Computed values

Cu2NiSr in R3m, rhombohedral, neutral C interstitial, 32-atom cell by BEEF-vdW -> electronic density of states near the Fermi level (within about 0.4 eV) 0.518 states/eV per atom
RuCaSr2O6 in Fm-3m, cubic by r²SCAN+D3(BJ) (remark: not the ground state) -> electronic density of states near the Fermi level (within about 0.4 eV) 0.305 states/eV per atom, spin polarization near the Fermi level 95.71 %, largest single-site spin moment (m_max) 1.211 μB